According to r²SCAN+rVV10, Ti2CO in P4/mmm has a density of electronic states g(E) within roughly 0.2 eV on either side of the Fermi level of 0.441 states/eV per atom and a Fermi-surface average of v$_{F}$ of 5.751 10⁵ m/s. According to r²SCAN+rVV10, NiAs-type BeS has a V/N of 12.3 Å^3/atom. According to DFT (PBEsol), CoAl4 in R-3m has a lowest ω$_{opt}$(Γ) (< 0 if imaginary) of 92.29 cm^-1. According to PBEsol+DMFT, Ba2MnH7 in Cm (lattice fixed to that of Ba2ReH7) has a largest persistent d-electron local moment in the paramagnet of 0.067 μ_B and a largest instantaneous d-electron local moment of 1.502 μ_B.